Calculated properties

TASK run on C10H6Br2CuI4N2 (space group P-1, triclinic) finished: magnetic moment per atom = 0.0 Bohr magnetons per atom